Computed values

compound; space group; system; method; calculated band-gap energy [eV]
As₅BGa₂In₂; No. 119; +3% uniaxial strain along [110]; GAM; 0.00